DFT results

Calculations on the 113° (1̄ 0 2)/(0 2 1̄) asymmetric grain boundary in MnP-type NiSi with DFT-r2SCAN yield an interface excess volume per area of 0.19 angstrom, a min. Si-Si interatomic distance, d_min of 2.35 angstrom, a nearest-neighbour Si–Ni spacing (minimum) of 2.17 angstrom and a min. Ni-Ni interatomic distance, d_min of 2.50 angstrom. Calculations on the antiphase boundary on (0 0 1) with displacement vector 1/2[1 0 0] in fluorite AuAl2 with DFT-r2SCAN yield an interface excess volume per area of 0.07 angstrom, a min. Al-Al interatomic distance, d_min of 2.99 angstrom, a nearest-neighbour Al–Au spacing (minimum) of 2.59 angstrom and a min. Au-Au interatomic distance, d_min of 3.13 angstrom. With DFT-r2SCAN, we obtain for the asymmetric 52.2° grain boundary (5 -11 3)/(-5 -9 7) (Σ31) in bcc Mo an interface excess volume per area of 0.21 angstrom and a min. Mo-Mo interatomic distance, d_min of 2.46 angstrom. With DFT-r2SCAN, we obtain for the 50° (1 2 5̄)/(1̄ 1 4̄) asymmetric grain boundary in Os₂Al₃-type Ru₂Al₃ an interface excess volume per area of 0.35 angstrom, a min. Al-Al interatomic distance, d_min of 2.52 angstrom, a nearest-neighbour Al–Ru spacing (minimum) of 2.29 angstrom and a min. Ru-Ru interatomic distance, d_min of 2.56 angstrom. Calculations on the asymmetric 43.2° grain boundary (5 -8 4)/(-10 -2 1) (Σ35) in fluorite NiSi2 with DFT-r2SCAN yield an interface excess volume per area of 0.43 angstrom, a min. Si-Si interatomic distance, d_min of 2.27 angstrom, a nearest-neighbour Si–Ni spacing (minimum) of 2.23 angstrom and a min. Ni-Ni interatomic distance, d_min of 2.49 angstrom. Calculations on the asymmetric 48° grain boundary (-1 1 0 2)/(-1 1 0 0) in hcp Ru with DFT-r2SCAN yield an interface excess volume per area of 0.17 angstrom and a min. Ru-Ru interatomic distance, d_min of 2.44 angstrom. Calculations on the asymmetric 40.5° grain boundary (5 -14 3)/(-5 -13 6) (Σ23) in fcc Ir with DFT-r2SCAN yield an interface excess volume per area of 0.42 angstrom and a min. Ir-Ir interatomic distance, d_min of 2.38 angstrom. Calculations on the a fault with a vector of about [0.28 -0.32 0.39], which began as the antiphase boundary on (2 3 1) with displacement vector 1/2[1 -1 1] in CsCl-type IrAl with DFT-r2SCAN (remark: it slid to another displacement vector as it relaxed) yield an interface excess volume per area of 0.26 angstrom, a min. Al-Al interatomic distance, d_min of 2.68 angstrom, a nearest-neighbour Al–Ir spacing (minimum) of 2.51 angstrom and a min. Ir-Ir interatomic distance, d_min of 2.83 angstrom. Calculations on the (1 2 1) fault in CsCl-type OsAl whose displacement vector moved from the antiphase value 1/2[1 1̄ 1] to roughly [0.62 -0.62 0.62] with DFT-r2SCAN (remark: it slid to another displacement vector as it relaxed) yield an interface excess volume per area of 0.08 angstrom, a min. Al-Al interatomic distance, d_min of 2.59 angstrom, a nearest-neighbour Al–Os spacing (minimum) of 2.50 angstrom and a min. Os-Os interatomic distance, d_min of 2.48 angstrom. With DFT-r2SCAN, we obtain for the asymmetric 38° grain boundary (-1 0 -2)/(-3 0 -1) in C54 TiSi2 (with a the shortest axis and c the longest) an interface excess volume per area of 0.05 angstrom, a min. Si-Si interatomic distance, d_min of 2.33 angstrom, a nearest-neighbour Si–Ti spacing (minimum) of 2.40 angstrom and a min. Ti-Ti interatomic distance, d_min of 2.72 angstrom. Calculations on the asymmetric 48.2° grain boundary (5 -7 1)/(-1 -1 1) (Σ15) in fcc Cu with DFT-r2SCAN yield an interface excess volume per area of 0.24 angstrom and a min. Cu-Cu interatomic distance, d_min of 2.30 angstrom. Calculations on the asymmetric 27.8° grain boundary (2 -8 7)/(-10 4 1) (Σ13) in L12 Al3Li with DFT-r2SCAN yield an interface excess volume per area of 0.36 angstrom, a min. Li-Li interatomic distance, d_min of 2.64 angstrom, a nearest-neighbour Li–Al spacing (minimum) of 2.56 angstrom and a min. Al-Al interatomic distance, d_min of 2.61 angstrom. Calculations on the asymmetric 35.4° grain boundary (1 -4 1)/(-11 -4 5) (Σ27) in CsCl-type ScAl with DFT-r2SCAN (remark: a lower structure may exist; may depend on the cell's size) yield an interface excess volume per area of 0.41 angstrom, a min. Al-Al interatomic distance, d_min of 2.54 angstrom, a nearest-neighbour Al–Sc spacing (minimum) of 2.73 angstrom and a min. Sc-Sc interatomic distance, d_min of 3.02 angstrom. Calculations on the asymmetric 61.9° grain boundary (1 -5 5)/(-7 -1 1) (Σ17) in L12 Al3Sc with DFT-r2SCAN (remark: may depend on the cell's size) yield an interface excess volume per area of 0.32 angstrom, a min. Al-Al interatomic distance, d_min of 2.66 angstrom, a nearest-neighbour Al–Sc spacing (minimum) of 2.73 angstrom and a min. Sc-Sc interatomic distance, d_min of 3.65 angstrom. With DFT-r2SCAN, we obtain for the (0 1 1̄)/(1 5 6̄) asymmetric tilt boundary of fcc rhodium with a 8.9° rotation around the common [111] axis (remark: a lower structure may exist) an interface excess volume per area of 0.20 angstrom and a min. Rh-Rh interatomic distance, d_min of 2.44 angstrom.